Compound & Symmetry & Method & Result \\
\hline
AuAgP3 & C2/m & r²SCAN & m*_DOS (electrons) 0.43 mₑ; effective density of states in the conduction band at 300 K 7e+18 per cm³; energy separation to the next conduction band 0.67 eV; hole eff. mass 0.39 mₑ; mh* (DOS) 0.45 mₑ; VB effective density of states at 300 K 7.6e+18 per cm³ \\
Co5YP2 & Immm & r²SCAN & K0 172 GPa \\
C18H26CuN4O4S2 & P-1 & r2SCAN+rVV10 & distance between the nearest nitrogen and hydrogen atoms 1.02 Å; distance between the nearest hydrogen and carbon atoms 1.08 Å; smallest carbon–carbon separation d_min 1.39 Å; distance between the nearest oxygen and sulfur atoms 1.46 Å; distance between the nearest nitrogen and carbon atoms 1.47 Å; distance between the nearest nitrogen and copper atoms 1.99 Å \\
AmBaKO4 & I4mm & r²SCAN & electron band mass 6.50 mₑ \\
V15Au & Pmmm & r²SCAN & smallest vanadium–vanadium separation d_min 2.32 Å; distance between the nearest vanadium and gold atoms 2.68 Å \\
NaCe2Ag3S6 & C2/m & HSE06 & calculated Eg 1.42 eV \\
Pd5ScGe & P4/mmm & r²SCAN & optical absorption per unit volume of a small spherical particle in water between 400 and 700 nm 12 μm²/μm³; optical absorption per unit volume of a small spherical particle in water between 700 and 1350 nm 3.1 μm²/μm³ \\
TaTi2B4 & Immm & r²SCAN & magnitude of e²qQ/h at the Ta site 927 MHz; highest nuclear quadrupole resonance frequency of tantalum 197 MHz \\
Li2VCl4 & Cmmm & r2SCAN+U shifted to the HSE06 gap & RI (long-wavelength limit) 1.75; ε_inf 3.06; real part of the complex refractive index at 589 nm 1.77; birefringence Δn at long wavelengths 0.028; Δn at 589 nm 0.032; Abbe's number 48 \\
AuLuGe & P63mc & r²SCAN & K0 107 GPa \\
InNi2Pr & Pmma & r²SCAN & ρλ figure of merit along the worst transport axis 21.8 ×10⁻¹⁶ Ω m² \\
RhNiLa2 & P21/m & r²SCAN & ρλ figure of merit along the worst transport axis 22.8 ×10⁻¹⁶ Ω m² \\
Sn5La3 & Cmcm & r²SCAN & mean atoms-in-molecules (AIM) basin volume for La 25.0 Å^3; mean atoms-in-molecules (AIM) basin volume for Sn 32.0 Å^3 \\
ZrErSb & I4/mmm & r²SCAN & shear modulus G 43.5 GPa; tensile modulus 111 GPa; Poisson's ratio 0.28; calculated density 8.47 g/cm3; bulk modulus 83.6 GPa; elastic anisotropy (universal index) 0.59 \\
Al4CuPdCa2 & Amm2 & r²SCAN & calculated Eg 0.00 eV \\
La2CoF8 & C2/m & r2SCAN+U & n(F 2p) per atom summed over filled states 5.5; occupied F 2p band center relative to the valence band maximum -3.87 eV \\
Tm2SrO4 & Pnma & r²SCAN & shear modulus G 77.2 GPa; tensile modulus 195 GPa; Poisson's ratio 0.26; calculated density 8.31 g/cm3; bulk modulus 133 GPa; elastic anisotropy (universal index) 0.14 \\
HfVIrAl & F-43m & r2SCAN + SOC & total spin magnetisation (μ₀M_spin) 0.55 T \\
AuPtNi2 & P4/nmm & r²SCAN & n(Ni 3d) per atom summed over filled states 8.8; centroid of the occupied Ni 3d PDOS (EF = 0) -1.88 eV; n(Pt 5d) per atom summed over filled states 9.0; centroid of the occupied Pt 5d PDOS (EF = 0) -3.72 eV; n(Au 5d) per atom summed over filled states 9.7; centroid of the occupied Au 5d PDOS (EF = 0) -4.63 eV \\
ScHfZrIn & P4/nmm & r²SCAN & Vzz(Sc) -1.52 ×10²¹ V/m²; scandium electric field gradient (EFG) asymmetry parameter 0.01; magnitude of e²qQ/h at the Sc site 8.09 MHz; highest nuclear quadrupole resonance frequency of scandium 1.73 MHz; Vzz(Hf) 1.73 ×10²¹ V/m²; hafnium electric field gradient (EFG) asymmetry parameter 0.43 \\
FeZrP3O12 & Pna21 & r2SCAN+U & m*_DOS (electrons) 12 mₑ; effective density of states in the conduction band at 300 K 1e+21 per cm³; energy distance to the next-lowest conduction band with the same spin orientation 0.00 eV; hole eff. mass 36 mₑ; mh* (DOS) 9.3 mₑ; VB effective density of states at 300 K 7.1e+20 per cm³ \\
TaNiBiO6 & P42nm & r2SCAN+U & 11 component of the elastic stiffness tensor in Voigt notation 219 GPa; 12 component of the elastic stiffness tensor in Voigt notation 148 GPa; 13 component of the elastic stiffness tensor in Voigt notation 129 GPa; 33 component of the elastic stiffness tensor in Voigt notation 361 GPa; 44 component of the elastic stiffness tensor in Voigt notation 73.5 GPa; 66 component of the elastic stiffness tensor in Voigt notation 170 GPa \\
CuGdS2 & P21/c & r²SCAN & max. atomic-sphere spin moment ms 6.97 μB; average spin splitting in the highest 1 eV of occupied states 0.009 eV; avg. spin splitting (CBM to CBM + 1 eV) 0.011 eV \\
Sr2GeF8 & C2/m & r²SCAN & Vzz(Sr) 7.99 ×10²¹ V/m²; strontium electric field gradient (EFG) asymmetry parameter 0.27; magnitude of e²qQ/h at the Sr site 58.9 MHz; highest nuclear quadrupole resonance frequency of strontium 9.76 MHz; Vzz(Ge) -6.12 ×10²¹ V/m²; germanium electric field gradient (EFG) asymmetry parameter 0.22 \\